First-principles data

Ti2Si2MoC5 (P3m1, trigonal), P3m1 ordering, 0% unlike pairs; r2SCAN meta-GGA; DOS within ~0.4 eV of EF: 0.374 states/eV per atom; relative energy taking the P3m1 atomic ordering with 25% unlike-species pairs as zero: 34.29 meV/atom